- amorphous GeSe2 network, reaction Se-Se + HCl → Se-Cl + H-Se of one molecule with one Se-Se bond, at one 2.44 Å bond picked as typical, with the attacked Se bonded to 1 Ge and 1 Se, and the leaving Se to 1 Ge and 1 Se at an angle of 93° to the bond: PBE0-D3(BJ) on r²SCAN+rVV10 geometries (remark: barely checked against measurements; a learned potential made the glass; other bonds change too; probably about 0.2 eV too low, to judge by coupled cluster on molecules; the gap nearly closes, so one determinant may be unreliable) transition-state energy (relative to the free gas and the empty glass) 1.90 eV, activation barrier (from the molecule's lowest state beside the bond) 2.38 eV
- a-InGaZnO4 at a low density of 5.24 g/cm³, O atom (bonded to 1 In and 2 Zn; to 2 In and 1 Zn without the defect; 2.63 Å from the defect) at an O vacancy with one H 2.3 Å away (charge +1; as H on metal; the missing O was bonded to 1 In, 1 Ga and 1 Zn; the metals nearest to the vacant site are In at 2.1 Å, Zn at 2.4 Å, Ga at 3.3 Å, In at 3.5 Å and Zn at 3.7 Å): DFT-r2SCAN (remark: such values missed their lab check; a learned potential made the glass; includes a lasting rearrangement of the glass; the sign means little, as η is near 1) quadrupole coupling C_Q of ¹⁷O 4.19 MHz, field-gradient asymmetry η 0.99
- α-cristobalite SiO2(101) with 4.9 single silanols per nm², reaction Y-O-H* + SiMe3(NMe2) → Y-O-SiMe3* + HNMe2 (next cycle's ligand exchange; following O-H* + YCp3 → O-Y(C5H5)2* + CpH and then O-Y(C5H5)2* + H2O → O-Y(C5H5)(OH)* + CpH and then O-Y(C5H5)(OH)* + H2O → O-Y(OH)2* + CpH; the grafted Y is bonded to three O and one OH of the surface), 1.63 nm² cell: r²SCAN+rVV10 (remark: this method missed its lab check on barriers; a barrierless path may exist; a surface group had already gained or lost an atom, unlike in the equation; the reference surface relaxed to a lower form; the starting fragment isn't quite the equation's) activation barrier (from the adsorbed state) 1.35 eV, transition-state energy (relative to the separated reactants) 0.48 eV, reverse barrier (from the adsorbed products) 1.81 eV, overall barrier (largest rise from any state to a later one, desorption included) 1.35 eV
- reaction Si2H6* → SiH3SiH2* + H* on Ni-terminated δ-Ni2Si(100) (axes b < a < c) precovered with 5.7 Cl per nm², 1.05 nm² cell: rev-vdW-DF2 (remark: this method missed its lab check on clean surfaces' barriers; the barrier may be too high, as the path starts above the reactants' lowest state; the saddle has no imaginary mode on a rigid slab) energy of the transition state relative to the gas-phase reactant -1.08 eV, energy of the transition state less that on the clean surface, both relative to the gas 1.91 eV
- Al/H co-substituted polar orthorhombic Hf0.5Zr0.5O2, Al at 3.12% of the cation sublattice and H at 1.56% of the anion sublattice, stress-free, one quasi-random Zr16Hf15AlO63H cell, single domain, axis 1 the long one and 3 along the polarization as counted from fluorite: DFT-HSE06 (remark: not checked against measurements) elastic constant C44 93 GPa, elastic constant C55 81 GPa, elastic constant C66 123 GPa
- AlCo (space group Pm-3m), point defect Ar_{i}, under 1 bar of Ar, if no compound forms: DFT-r2SCAN (remark: not checked against measurements; run without spin, though r2SCAN would give the crystal moments; the small cell strains the interstitial, raising its energy) log10 of the solubility in Ar atoms per host atom (100 °C) -197.6, log10 of the solubility in Ar atoms per host atom (400 °C) -112.4, log10 of the solubility in Ar atoms per host atom (800 °C) -72.9
- bulk SnF4 (space group I4/mmm), etch reaction SnF4(s) + 4 CF3COOH(g) → Sn(CF3COO)4(g) + 4 HF(g): RPBE//r²SCAN+rVV10 (remark: only r2SCAN+rVV10 has a lab check's verdict) overall reaction energy per atom removed 0.90 eV
- Cl-covered In0.5Ga0.5As(110) at a coverage of 8.2 Cl atoms/nm², starting from the clean surface, 1.46 nm² cell: r²SCAN+rVV10 (remark: a rebuilt layer, which a real surface needn't reach; the alloy is an ordered stand-in) mean Bader charge before the modification (surface In bonded to 1 Cl of the added atoms) 0.79 e, mean Bader charge after the modification (surface In bonded to 1 Cl of the added atoms) 0.97 e, mean length of the intact back bonds to As before the modification (surface In bonded to 1 Cl of the added atoms) 2.637 Å, mean length of the intact back bonds to As after the modification (surface In bonded to 1 Cl of the added atoms) 2.610 Å
- reaction AlH3(N(CH3)3)* → AlH2(N(CH3)3)* + H* on Al/Ni-terminated NiAl(110) precovered with 2.4 dmap per nm², 1.64 nm² cell, dmap: 1-dimethylamino-2-propoxide: rev-vdW-DF2 (remark: the layer has a lower arrangement that the search missed) Al-H distance in the transition state (breaking bond) 2.43 Å, magnitude of the transition state's imaginary frequency (rigid slab) 474 cm-1, net Bader charge on the adsorbate in the transition state 0.39 e, zero-point correction to the forward barrier -0.05 eV
- a Ga vacancy near the interface of pseudomorphic Al0.5Ga0.5N on GaN(0001), 3.5 Å into the Al0.5Ga0.5N from interface 2, the N face, (000-1), of GaN against Al0.5Ga0.5N, at a site bonded to 4 N: DFT-HSE06 (remark: one site in one model) net spin moment (charge state 0) 3 μB, shortest distance across the vacancy, N-N (charge state 0) 3.46 Å, largest Hirshfeld spin of one atom, on N (charge state 0) 0.64 μB
- N dangling bond plus added F (two Si back-bonds) near the Si3N4/Al0.25Ga0.75N polar-face interfaces, 4.6 Å into the amorphous Si3N4 from interface 2, the N face, (000-1), of Al0.25Ga0.75N against Si3N4: DFT-r2SCAN (remark: one site in one model; a lower structure may be missing; the passivant doesn't stay bonded at the defect; the defect moves or rebonds away from this site; the same calculation in HSE06 missed its lab check) transition level above valence band of Al0.25Ga0.75N (-1/-2) 2.40 eV
- 3C-CSi, nearest-neighbor O_{C}–C_{Si} pair, 3C polytype, charge +1, spin 1/2, about C3v symmetry, nucleus: C with 4 Si at 1.88 to 1.89 Å, 4.4 Å from the atom with the most spin, mean of 3 alike: DD-PBE0 on HSE06 geometries isotropic ¹³C hyperfine coupling a 24.4 MHz, axial ¹³C hyperfine coupling b (A∥ = a + 2b) 0.96 MHz, net spin on the atom (in its Voronoi cell) 0.013 electrons
- cubic Y2O3 (space group Ia-3), Zr migration by the vacancy mechanism, path: the lowest for long-range travel, on Y's site, paired with a vacancy of Y, charge -2: DFT-PBEsol (remark: a rival form or path lies close; not checked against measurements) migration volume (positive if pressure raises the barrier) 5.2 Å³, slope of the migration barrier with tensile biaxial strain in the (001) plane (minimum over orientations) -232 meV/%, slope of the migration barrier with tensile biaxial strain in the (001) plane (maximum over orientations) 79 meV/%, slope of the migration barrier with tensile strain under uniaxial stress along [110] (minimum over orientations) -146 meV/%, slope of the migration barrier with tensile strain under uniaxial stress along [110] (maximum over orientations) 49 meV/%
- monoclinic HfO2 (space group P2_1/c), nearest-neighbor V_{O}–Nb_{Hf} pair, charge -1, spin 1, on the O site with 4 Hf at a mean 2.20 Å, about C1 symmetry, nucleus: O with 3 Hf at 2.04 to 2.13 Å, 3.52 Å from the atom with the most spin: r²SCAN on HSE06 geometries (remark: in a test radical the isotropic part was over 25% off the all-electron value) isotropic ¹⁷O hyperfine coupling a -4.43 MHz, axial ¹⁷O hyperfine coupling b (A∥ = a + 2b) -1.64 MHz
- gaseous SiH2(OMe2), name: (dimethyl ether)dihydridosilicon: binary-encounter-Bethe (BEB) theory on Hartree-Fock orbitals with an ωB97M-V threshold (remark: this method missed its lab check) peak total electron-impact ionization cross section 11.7 Å²
- S monomer on Rh(100): DFT-PBEsol (remark: not checked against measurements) adsorption energy from the free atom (negative if bound) -6.672 eV
- three-step thermal ALD of Ru on Ru(10-11) with the pulse sequence Ru(acac)2(CO)2–O2–H2, doses: 10 Pa for 2 s then 100 Pa for 10 s then 100 Pa for 10 s, with 5 s purges, acac: acetylacetonate: a mean-field microkinetic model on r²SCAN+rVV10//rev-vdW-DF2 (worse than guessing on published processes) (remark: this model missed its lab check; the precursor already loosens a ligand as it lands; the model has no sink for the precursor's carbon, so any that stays limits growth; no sign that the precursor is stable; saturation is unsure, as dense layers rebuild the surface) highest temperature of the ALD window (scanned from 50 to 400 °C) 400 °C
- gaseous SnOF, name: fluorooxotin: binary-encounter-Bethe (BEB) theory on G0W0 levels//ωB97X-D3(BJ) (remark: not checked against measurements) total electron-impact ionization cross section at 12 eV 0.130 Å², total electron-impact ionization cross section at 15 eV 0.720 Å², total electron-impact ionization cross section at 20 eV 2.11 Å², total electron-impact ionization cross section at 30 eV 4.04 Å², total electron-impact ionization cross section at 50 eV 5.77 Å², total electron-impact ionization cross section at 70 eV 6.29 Å²
- O vacancy with 2 H atoms added near the interface between Al2O3 and Al0.25Ga0.75N(0001), 0.8 Å into the amorphous Al2O3 from interface 1, the Ga face, (0001), of Al0.25Ga0.75N against Al2O3: HISS (remark: one site in one model; a metastable level in HSE06; the passivant doesn't stay bonded at the defect; the same calculation in HSE06 missed its lab check) transition level above valence band of Al0.25Ga0.75N (+2/+1) 4.07 eV, transition level above valence band of Al0.25Ga0.75N (+1/0) 1.70 eV
- an O vacancy with added H near the interface of amorphous La2O3 on amorphous HfO2, 0.5 Å into the amorphous HfO2 from interface 1: TASK (remark: one site in one model; one charge is only metastable; the glass itself may hold the carrier; the passivant doesn't stay bonded at the defect; includes a wider rearrangement of the stack; the same calculation in HSE06 missed its lab check) transition level above valence band of amorphous La2O3 (+2/+1) -0.12 eV
- the gas-phase protolysis AlH(CH3)2 + (CH3)2NNH2 → AlH(CH3N(CH3)NH)(CH3) + CH4: transition-state theory with Eckart tunneling on CCSD(T)//ωB97X-D3(BJ) (remark: the same calculation in ωB97M-V missed its lab check on rates) log10 of the rate constant in cm³ molecule⁻¹ s⁻¹ (100 °C, high-pressure limit) -17.4, log10 of the rate constant in cm³ molecule⁻¹ s⁻¹ (200 °C, high-pressure limit) -17.0, log10 of the rate constant in cm³ molecule⁻¹ s⁻¹ (300 °C, high-pressure limit) -16.7, log10 of the rate constant in cm³ molecule⁻¹ s⁻¹ (400 °C, high-pressure limit) -16.5
- reaction Ir(EtCp)(cod)* → Ir(cyclo[CCH2CH2CHCHCH2CH2CH])(EtCp)* + H* on Ir(211) precovered with 7.7 CO per nm², 1.82 nm² cell, cod: 1,5-cyclooctadiene: rev-vdW-DF2 (remark: this method missed its lab check on clean surfaces' barriers; the barrier may be too high, as the path starts above the reactants' lowest state) activation barrier from the adsorbed reactant 1.82 eV
- Pt growth on Pt(111) by thermal ALD, half-cycle A: PtF6, half-cycle B: N2H4, doses: 10 Pa for 2 s then 100 Pa for 10 s, with 5 s purges: a mean-field microkinetic model on r²SCAN+rVV10//rev-vdW-DF2 (worse than guessing on published processes) (remark: this model missed its lab check) lowest temperature of the ALD window (scanned from 50 to 400 °C) 75 °C
- AlN(10-10) with every surface Al capped by one NH2 and every surface N by one H, reaction N-AlMeCl* + H → N-AlCl* + CH4 (ligand's removal by a hydrogen atom; following N-H* + AlMe2Cl → N-AlMeCl* + CH4; the grafted Al is bonded to one N and one NH2 of the surface), 0.93 nm² cell: transition-state theory on HSE06-D3(BJ)//r²SCAN+rVV10 (remark: not checked against measurements) log10 of the rate of crossing the barrier in s⁻¹ (from the gas at 1 Torr, per free site, 100 °C) -6.1, log10 of the rate of crossing the barrier in s⁻¹ (from the gas at 1 Torr, per free site, 200 °C) -3.7, log10 of the rate of crossing the barrier in s⁻¹ (from the gas at 1 Torr, per free site, 300 °C) -2.1, log10 of the rate of crossing the barrier in s⁻¹ (from the gas at 1 Torr, per free site, 400 °C) -1.0
- amorphous ternary oxide containing indium and gallium in a mole ratio of 1 to 2, Ga atom (bonded to 4 O; 3.72 Å from the defect) at interstitial H (charge +1; as a hydroxyl; nearest metals Ga at 2.5 Å, Ga at 2.7 Å, Ga at 2.7 Å, In at 2.7 Å and Ga at 3.3 Å): DFT-r2SCAN (remark: such values missed their lab check; a learned potential made the glass) quadrupole coupling C_Q of ⁷¹Ga -19.1 MHz, field-gradient asymmetry η 0.60
- the aqueous cleavage of the In-Sb bond of InCl2(H2O)-SbH2 (a cluster model of InSb) by HBr, 3 further explicit waters, etchant at 1 mol/L, its parts already together, a path on which the metal first binds the new group: LC-ωPBE-D3(BJ)/SMD//B3LYP-D4 (remark: this method missed its lab check; includes the metal's uptake of water; the metal may hold too few waters) Gibbs energy of the third transition state relative to the separated reactants (In-Sb breaks, 25 °C) 10.0 kJ/mol
- amorphous La2Si2O7 network, reaction Si-O + CH3OH → Si-OCH3 + H-O of one molecule with one Si-O bond, at one 1.64 Å bond picked as typical, with the attacked Si bonded to 4 O, and the leaving O to 1 Si and 2 La at angles of 95° and 118° to the bond: r²SCAN+rVV10 (remark: this method missed its lab check on reaction energies; a learned potential made the glass; other bonds change too; the search is unsure in glasses with a metal; the molecule splits at another bond first) free energy of reaction (each gas at 1 bar, 25 °C) 2.47 eV, free energy of reaction (each gas at 1 bar, 400 °C) 3.26 eV, free energy of reaction (each gas at 1 bar, 900 °C) 4.26 eV
- amorphous ternary oxide containing gallium and zinc in a mole ratio of 1 to 2, O atom (bonded to 1 Ga and 3 Zn; 3.54 Å from the defect) at interstitial H (charge +1; as a hydroxyl; nearest metals Zn at 2.3 Å, Zn at 2.4 Å, Ga at 2.5 Å, Zn at 2.8 Å and Zn at 3.0 Å): DFT-r2SCAN (remark: such values missed their lab check; a learned potential made the glass; the sign means little, as η is near 1) quadrupole coupling C_Q of ¹⁷O 2.12 MHz, field-gradient asymmetry η 0.97
- Si(001) with an overlayer of SiO2 (model 3), Si dangling bond (backed by three Si, a centre of the Pb family) with B in place of the Si (charge -1; spin moment 1 μB; 1.1 Å into the Si from the interface; nearest its centre are B at 0.0 Å, Si at 1.9 Å and Si at 2.0 Å) in a stack: PBEsol on HSE06 geometries (remark: atoms' shifts narrowly missed their lab check; one small model of the interface) initial-state Si 2p binding-energy shift caused by the defect (one atom 3.6 Å from the defect's centre) -0.27 eV, initial-state Si 2p binding-energy shift caused by the defect (mean over 2 atoms 3.7 Å from the defect's centre) -0.27 eV, initial-state Si 2p binding-energy shift caused by the defect (one atom 3.9 Å from the defect's centre) -0.23 eV, initial-state Si 2p binding-energy shift caused by the defect (one atom 4.0 Å from the defect's centre) -0.27 eV, initial-state O 1s binding-energy shift caused by the defect (one atom 4.1 Å from the defect's centre, the lower in value of 2 sorts there) -0.31 eV, initial-state O 1s binding-energy shift caused by the defect (one atom 4.1 Å from the defect's centre, the higher in value of 2 sorts there) -0.22 eV
- monoclinic ZrO2 (space group P21/c), La on Zr's site next to Ta on Zr's site, charge -1, spin 1/2, about C1 symmetry, nucleus: O with 1 Ta at 2.04 Å and 2 Zr at 2.10 to 2.15 Å, 2.04 Å from the atom with the most spin: DFT-HSE06 isotropic ¹⁷O hyperfine coupling a 3.88 MHz, axial ¹⁷O hyperfine coupling b (A∥ = a + 2b) -2.91 MHz, quadrupole coupling eQVzz/h of ¹⁷O -1.77 MHz, field-gradient asymmetry η 0.72, net spin on the atom (in its Voronoi cell) 0.031 electrons, net s spin on the atom (in its PAW sphere) -0.001 electrons
- ZnO(10-10)-supported Fe_4 (clean surface, wurtzite phase), lowest form found, unreacted with the surface: r²SCAN+rVV10 (remark: this method missed its lab check; rests on an intact structure that is metastable against reacting with the surface; the flat form isn't level) energy to detach one atom as an isolated adatom 1.14 eV, energy to split into adsorbed clusters of 2 and 2 atoms 1.29 eV
- hydrogen interstitial (H_i) in the vicinity of the monolayer WSe2/a-Al2O3 interface, 0.4 Å into the monolayer WSe2 from interface 2, bonded to 1 O at charge +1, bonded to 1 Al at charge -1: HSE06+D3(BJ) (remark: one site in one model; one charge is only metastable; a charge may be bound only by the small cell; its depth differs with its charge; this method missed its lab check; includes rebonding) vertical level above valence band of monolayer WSe2 (charge 0 to +1) 0.19 eV, relaxation energy after the vertical transition (charge 0 to +1) 2.29 eV, mass-weighted displacement ΔQ between the charge states (+1/0) 3.8 amu^½ Å